DFT results

TaNb3AsBi3 in Pmm2, +2.4% strain applied along the [010] axis by r2SCAN => distance from Ta to its farthest first-shell neighbor 2.856 Å, mean strain normal to the load axis -0.975 %
MgTe in Fm-3m by PBEsol => shear modulus (VRH average) 33.53 GPa, E_VRH 82.25 GPa, second-order elastic constant C11 100.8 GPa, second-order elastic constant C12 24.81 GPa, second-order elastic constant C44 30.84 GPa, maximum phonon frequency at Γ (simulation cell) 177.2 cm-1